The reaction O-[C3H9Si]* + Al(iBu)3 → O-Al(iBu)2* + [C3H9Si]iBu (Al(iBu)3 = triisobutylaluminium) at a full inhibitor layer of (dimethylamino)trimethylsilane (bound by SiMe3(NMe2) + H* → SiC3H9* + C2H7N; 0.7 per nm²) on model SiOCH: methylated a-SiO<sub>2</sub>, 2.8 Si-CH<sub>3</sub> nm⁻², 1.4 OH nm⁻² (1.45 nm² supercell) was studied in r²SCAN+rVV10 (remark: not checked against measurements; one patch of a glass that a learned potential made; the slab may have a lower form), where its transition-state energy (relative to the separated reactants) equals 1.00 eV, its activation barrier (from the adsorbed state) equals 1.83 eV, its reaction energy (from the separated reactants to the adsorbed products) equals -1.20 eV and its reaction energy (from the separated reactants to the separated products) equals -0.69 eV.
The reaction Al(iBu)3 → C12H26Al* + H* (by C-H scission; Al(iBu)3 = triisobutylaluminium) at a full inhibitor layer of aniline (bound by aniline → C6H6N* + ½ H2; 5.4 per nm²) on Cu(111) (clean surface) (1.48 nm² supercell) was studied in r²SCAN+rVV10 (remark: not checked against measurements; a surface atom is drawn up, over an unknown barrier; an unconfirmed saddle), where its transition-state energy (relative to the separated reactants) equals 1.61 eV, its activation barrier (from the adsorbed state) equals 2.28 eV and its shift of the transition-state energy by the inhibitor (inhibited less uninhibited surface, each at its best site) equals 2.54 eV.
Within ωB97M-V//r²SCAN+rVV10, the reaction N-H* + Ru(EtCp)2 → N-Ru(EtCp)* + EtCpH (Ru(EtCp)2 = bis(ethylcyclopentadienyl)ruthenium) at a full inhibitor layer of 1,2-ethanedithiol (bound by ethanedithiol + NH2* → C2H5S2* + NH3; 3.4 per nm²), less one molecule per cell, on NH<sub>2</sub>/NH-terminated amorphous Si<sub>3</sub>N<sub>4</sub> (4.3 NH<sub>2</sub>/nm², 4.3 NH/nm²) (1.16 nm² supercell) (remark: not checked against measurements; a lower path may exist; an unconfirmed saddle; its edge-sharing tetrahedra may be unusually reactive; one patch of a glass that a learned potential made; the reference layer relaxed to a lower form; the slab has a lower form) is found to have a transition-state energy (relative to the separated reactants) of 2.28 eV, an activation barrier (from the adsorbed state) of 3.25 eV and a shift of the transition-state energy by the inhibitor (inhibited less uninhibited surface, each at its best site) of 0.30 eV.
Within optB88-vdW//r²SCAN+rVV10, the reaction Ta(NtBu)(NMe2)3 → C10H26N4Ta* + H* (by C-H scission; Ta(NtBu)(NMe2)3 = (tert-butylimido)tris(dimethylamido)tantalum) at a full inhibitor layer of aniline (bound by aniline → C6H6N* + ½ H2; 2.7 per nm²) on bare W(110) (1.48 nm² cell) (remark: not checked against measurements; an unconfirmed saddle; the inhibitors move aside, over an unknown barrier) is found to have a transition-state energy (relative to the separated reactants) of 0.12 eV, an activation barrier (from the adsorbed state) of 1.30 eV and a shift of the transition-state energy by the inhibitor (inhibited less uninhibited surface, each at its best site) of 3.38 eV.
The reaction O-H* + MoO2Cl2 → O-MoO2Cl* + HCl at a full inhibitor layer of 3-hexyne (bound by hexyne + H* → C6H11*; 2.8 per nm²), less one molecule per cell, on (0001) surface of wurtzite CoO bearing 5.7 bridging OH groups per square nanometre, representing cobalt native oxide (1.40 nm² supercell) was studied in rev-vdW-DF2//r²SCAN+rVV10 (remark: not checked against measurements; this method nearly closes the oxide's gap), where its transition-state energy (relative to the separated reactants) equals -1.35 eV, its activation barrier (from the adsorbed state) equals 0.63 eV and its shift of the transition-state energy by the inhibitor (inhibited less uninhibited surface, each at its best site) equals -0.09 eV.
The reaction O-H* + InMe3 → O-InMe2* + CH4 (InMe3 = trimethylindium) at a full inhibitor layer of aniline (bound by aniline + OH* → C6H6N* + H2O; 4.2 per nm²), less one molecule per cell, on OH-terminated amorphous HfO<sub>2</sub> (6.7 OH nm⁻²) (1.19 nm² supercell) was studied in optB88-vdW//r²SCAN+rVV10 (remark: not checked against measurements; one patch of a glass that a learned potential made), where its transition-state energy (relative to the separated reactants) equals -0.37 eV, its activation barrier (from the adsorbed state) equals 0.51 eV, its shift of the transition-state energy by the inhibitor (inhibited less uninhibited surface, each at its best site) equals 0.37 eV, its reaction energy (from the separated reactants to the adsorbed products) equals -2.17 eV and its reaction energy (from the separated reactants to the separated products) equals -1.92 eV.
Within r²SCAN+rVV10, the reaction Ge-H* + MoO2Cl2 → Ge-MoO2Cl* + HCl on Si-OH/Ge-H-terminated Si<sub>0.5</sub>Ge<sub>0.5</sub>(100), every dimer having OH on its Si and H on its Ge, on alternate sides of the row (1.22 nm² supercell) (remark: this method missed its lab check on barriers; a lower path may exist; one random arrangement of the alloy) is found to have a transition-state energy (relative to the separated reactants) of 0.23 eV.
Within optB88-vdW//r²SCAN+rVV10, the reaction [C8H17S]* + MoO2Cl2 → Cl* + [C8H17S]MoO2Cl* at a full inhibitor layer of 1-octanethiol (bound by OctSH → C8H17S* + ½ H2; 5.6 per nm²), less one molecule per cell, on bare TiN(100) (1.78 nm² cell) (remark: not checked against measurements; the reference layer relaxed to a lower form; the top may be a constrained point on the way into the layer; the top of the way in, as none of the reaction's own was located) is found to have a transition-state energy (relative to the separated reactants) of -0.06 eV.
Within optB88-vdW//r²SCAN+rVV10, the reaction TiBr4 → TiBr4* (between the inhibitors) at a full inhibitor layer of butanethiol (bound by BuSH → C4H9S* + ½ H2; 5.7 per nm²), less one molecule per cell, on Ru(0001) (clean surface) (1.57 nm² supercell) (remark: not checked against measurements; the inhibitors move aside, over an unknown barrier; the top may be a constrained point on the way into the layer) is found to have a transition-state energy (relative to the separated reactants) of 0.15 eV.
The reaction HfCl4 → HfCl3* + Cl* at a full inhibitor layer of (dimethylamino)trimethylsilane (bound by SiMe3(NMe2) + H* → SiC3H9* + C2H7N; 2.8 per nm²) on (0001) facet of wurtzite-type ZnO bearing 5.6 bridging hydroxyl (OH) groups per square nanometer (1.44 nm² supercell) was studied in r²SCAN+rVV10 (remark: not checked against measurements; the polar slab has an unscreened field), where its transition-state energy (relative to the separated reactants) equals 0.64 eV and its activation barrier (from the adsorbed state) equals 0.97 eV.
Within rev-vdW-DF2//r²SCAN+rVV10, the reaction O-H* + MoO2Cl2 → O-MoO2Cl* + HCl at a full inhibitor layer of acetic acid (bound by AcOH + OH* → C2H3O2* + H2O; 4.1 per nm²), less one molecule per cell, on amorphous MoO<sub>3</sub> with 4.1 × 10¹⁴ OH/cm² (model of Mo native oxide) (1.46 nm² supercell) (remark: not checked against measurements; a structure isn't fully relaxed; from a constrained structure, not a true saddle; one patch of a glass that a learned potential made; the reference layer relaxed to a lower form) is found to have a transition-state energy (relative to the separated reactants) of -0.13 eV, an activation barrier (from the adsorbed state) of 0.37 eV and a shift of the transition-state energy by the inhibitor (inhibited less uninhibited surface, each at its best site) of -0.29 eV.
The reaction AlMe2(OiPr) → AlMe(OiPr)* + Me* (AlMe2(OiPr) = isopropoxodimethylaluminium) on non-crystalline RuO<sub>2</sub> skin on Ru(0001) carrying 3.8 OH groups per nm² (native oxide of ruthenium, modelled) (1.57 nm² supercell) was studied in optB88-vdW//r²SCAN+rVV10 (remark: r2SCAN+rVV10 missed its lab check on barriers; a higher saddle may lie on the way; a structure isn't fully relaxed; its electronic state is in doubt; one patch of a glass that a learned potential made; the reference surface relaxed to a lower form), where its transition-state energy (relative to the separated reactants) equals -2.82 eV.
The reaction AlCl3 → AlCl2* + Cl* at a full inhibitor layer of aniline (bound by aniline → C6H6N* + ½ H2; 2.6 per nm²) on Mo(110) (clean surface) (1.54 nm² supercell) was studied in optB88-vdW//r²SCAN+rVV10 (remark: not checked against measurements; the inhibitors move aside, over an unknown barrier), where its transition-state energy (relative to the separated reactants) equals 0.18 eV, its activation barrier (from the adsorbed state) equals 1.96 eV, its shift of the transition-state energy by the inhibitor (inhibited less uninhibited surface, each at its best site) equals 2.59 eV and its reaction energy (from the separated reactants to the adsorbed products) equals -0.47 eV.
Within rev-vdW-DF2//r²SCAN+rVV10, the reaction Ru(EtCp)(NC4H4) → C11H12NRu* + H* (by C-H scission; Ru(EtCp)(NC4H4) = (ethylcyclopentadienyl)(pyrrolyl)ruthenium) on Pt(111) (clean surface) (1.07 nm² supercell) (remark: r2SCAN+rVV10 missed its lab check on barriers; its electronic state is in doubt) is found to have a transition-state energy (relative to the separated reactants) of -1.72 eV and a largest barrier from a minimum on the path itself of 0.95 eV.
Within optB88-vdW//r²SCAN+rVV10, the reaction O-H* + AlMe2(OiPr) → O-AlMe2* + iPrOH (AlMe2(OiPr) = isopropoxodimethylaluminium) at a full inhibitor layer of (dimethylamino)trimethylsilane (bound by SiMe3(NMe2) + H* → SiC3H9* + C2H7N; 2.7 per nm²) on OH-terminated amorphous Al<sub>2</sub>O<sub>3</sub> (7.2 OH nm⁻²) (1.11 nm² supercell) (remark: not checked against measurements; one patch of a glass that a learned potential made; the slab has a lower form; the top may be a constrained point on the way into the layer) is found to have a transition-state energy (relative to the separated reactants) of -0.33 eV and an activation barrier (from the adsorbed state) of 1.03 eV.
Within r²SCAN+rVV10, the reaction [C4H7O]* + MoCl5 → Cl* + [C4H7O]MoCl4* at a full inhibitor layer of butanal (bound by butanal → C4H7O* + ½ H2; 6.1 per nm²) on Co(0001) (clean surface) (1.47 nm² supercell) (remark: not checked against measurements; a structure isn't fully relaxed; the top may be a constrained point on the way into the layer; the true top may be higher) is found to have a transition-state energy (relative to the separated reactants) of 2.05 eV.
Within rev-vdW-DF2//r²SCAN+rVV10, the reaction HfCl4 → HfCl3* + Cl* at a full inhibitor layer of aniline (bound by aniline → C6H6N* + H*; 3.6 per nm²), less one molecule per cell, on bare CoSi2(111), ending in a Si-Co-Si trilayer (1.10 nm² cell) (remark: not checked against measurements; an unconfirmed saddle) is found to have a transition-state energy (relative to the separated reactants) of -0.87 eV, an activation barrier (from the adsorbed state) of 0.16 eV and a shift of the transition-state energy by the inhibitor (inhibited less uninhibited surface, each at its best site) of -0.07 eV.